First-principles data

Q: What does DFT-r2SCAN give for L12 PdCu3 (+2% biaxial strain in the (111) plane)?
A: The a-axis length is 3.703 Å, the density is 9.725 g cm⁻³, the nearest-neighbor distance averaged over all atoms is 2.587 Å, the minimum first-shell distance around Cu is 2.587 Å, the maximum first-shell Cu–neighbour separation r_max is 2.649 Å and the out-of-plane strain ε_⊥ for the (111) orientation is -1.618 %.
As measured, unstrained PdCu3 (L1_2, Pm-3m) has a = 3.722 Å.

Q: What does DFT (LDA) give for monoclinic Y6InGaN8 (C2/m, #12) (-1.6% uniaxial strain along [010])?
A: The a-axis length is 21.59 Å, the unit-cell edge length b is 3.318 Å, the lattice parameter c is 5.871 Å, the density is 6.585 g cm⁻³, the nearest-neighbor distance averaged over all atoms is 2.324 Å and the minimum first-shell distance around In is 2.301 Å.

Task: estimate the DFT-PBE result for hexagonal CoAg2Cu (P-6m2, #187) (-0.5% biaxial strain in the (0001) plane).
Answer: a-axis length 2.745 Å, lattice parameter c 9.031 Å, density 9.533 g cm⁻³, nearest-neighbor distance averaged over all atoms 2.745 Å, minimum first-shell distance around Co 2.745 Å and maximum first-shell Co–neighbour separation r_max 2.759 Å

Q: What does DFT-r2SCAN give for monoclinic Ni3In2Sb2 (C2/m, #12) (+3% biaxial strain in the (001) plane)?
A: The a-axis length is 12.74 Å, the unit-cell edge length b is 4.227 Å, the lattice parameter c is 4.956 Å, the density is 8.252 g cm⁻³, the nearest-neighbor distance averaged over all atoms is 2.575 Å and the minimum first-shell distance around Ni is 2.527 Å.

Q: What does DFT-PBEsol give for ilmenite TiFeO3 (R-3, #148)?
A: The a-axis length is 5.024 Å, the lattice parameter c is 13.87 Å, the density is 4.987 g cm⁻³, the nearest-neighbor distance averaged over all atoms is 1.922 Å and the shortest Fe nearest-neighbor distance is 2.024 Å.
Experiment gives it a = 5.085, c = 14.088 Å (ilmenite, natural lunar crystal, near stoichiometric, X-ray diffraction) and a density of 4.72 g/cm³ (rhombohedral, 298 K).

Task: estimate the DFT-PBEsol result for rutile titanium dioxide (-1.5% uniaxial strain along [001]).
Answer: a-axis length 4.615 Å, lattice parameter c 2.895 Å, density 4.303 g cm⁻³, nearest-neighbor distance averaged over all atoms 1.931 Å, minimum first-shell distance around O 1.931 Å and maximum first-shell O–neighbour separation r_max 1.985 Å
In experiments on unstrained TiO2 (rutile, P42/mnm), a = 4.58 Å and the density is 4.23 g/cm³.

Q: What does DFT-r2SCAN give for Li2O (Fm-3m) (+2% biaxial strain in the (111) plane)?
A: The a-axis length is 4.609 Å, the density is 2.029 g cm⁻³, the nearest-neighbor distance averaged over all atoms is 1.965 Å, the minimum first-shell distance around O is 1.965 Å, the maximum first-shell O–neighbour separation r_max is 2.006 Å and the out-of-plane strain ε_⊥ for the (111) orientation is -1.081 %.
When unstrained Li2O (Fm-3m) is measured, the density is 2.013 g/cm³ (given as specific gravity). When unstrained Li2O (anti-fluorite, Fm-3m) is measured, a = 4.611 Å (298 K).

Q: What does DFT (LDA) give for trigonal Ga3P2As (P3m1, #156)?
A: The a-axis length is 3.861 Å, the lattice parameter c is 9.460 Å, the density is 4.704 g cm⁻³, the nearest-neighbor distance averaged over all atoms is 2.347 Å, the minimum first-shell distance around As is 2.388 Å and the maximum first-shell As–neighbour separation r_max is 2.421 Å.

Q: What does DFT-PBE give for tetragonal Dy7Mn4HgGa12 (P4/m, #83)?
A: The a-axis length is 10.65 Å and the lattice parameter c is 4.258 Å.

Q: What does PBE+D3(BJ) give for tetragonal SnZnO2 (P4mm, #99) (at 3 GPa)?
A: The a-axis length is 3.872 Å, the lattice parameter c is 15.62 Å, the density is 6.129 g cm⁻³, the nearest-neighbor distance averaged over all atoms is 2.095 Å, the minimum first-shell distance around Zn is 1.991 Å and the maximum first-shell Zn–neighbour separation r_max is 2.023 Å.

Q: What does DFT-r2SCAN give for trigonal ordered ZnS0.5Se0.5 (P3m1, #156) (+1.5% uniaxial strain along [11-20])?
A: The a-axis length is 3.903 Å, the lattice parameter c is 25.51 Å, the density is 4.724 g cm⁻³, the nearest-neighbor distance averaged over all atoms is 2.368 Å, the minimum first-shell distance around Zn is 2.330 Å and the maximum first-shell Zn–neighbour separation r_max is 2.462 Å.

Task: estimate the DFT-PBE result for cubic V6Mn16Rh7 (Fm-3m, #225).
Answer: a-axis length 11.99 Å

Task: estimate the DFT-PBEsol result for tetragonal Hf2ZrTiO8 (P-42m, #111) (-2% uniaxial strain along [110]).
Answer: a-axis length 5.013 Å, lattice parameter c 5.050 Å, density 8.170 g cm⁻³, nearest-neighbor distance averaged over all atoms 1.983 Å, minimum first-shell distance around Hf 2.053 Å and maximum first-shell Hf–neighbour separation r_max 2.339 Å

Task: estimate the DFT-r2SCAN result for BaFe2TiO6 (R3) (-1% uniaxial strain along [0001]).
Answer: a-axis length 5.355 Å, lattice parameter c 14.15 Å, density 5.568 g cm⁻³, nearest-neighbor distance averaged over all atoms 2.010 Å, minimum first-shell distance around O 1.922 Å and maximum first-shell O–neighbour separation r_max 2.195 Å

Task: estimate the DFT-PBE result for monoclinic ordered CeCl1.5Br1.5 (Pm, #6).
Answer: a-axis length 7.681 Å, unit-cell edge length b 4.312 Å, lattice parameter c 7.976 Å, density 4.472 g cm⁻³, nearest-neighbor distance averaged over all atoms 2.963 Å and conventional unit cell angle β 118.3 degrees

Task: estimate the DFT-PBEsol result for alpha-tungsten.
Answer: a-axis length 3.155 Å, density 19.44 g cm⁻³, nearest-neighbor distance averaged over all atoms 2.732 Å, minimum first-shell distance around W 2.732 Å and maximum first-shell W–neighbour separation r_max 2.732 Å
When W (Im-3m) is measured, a = 3.165 Å (bcc, 298 K) and the density is 19.3 g/cm³ (cubic).